DFT results

We ran GGA-PBEsol on Ba₂PbSrO₄ (#123) (remark: doubtful: the cell and its end members may not have kept one structure) and found that its energy of mixing from Ba3SrO4 and Pb3SrO4 in the Pm-3m structure is -17.17 meV/atom.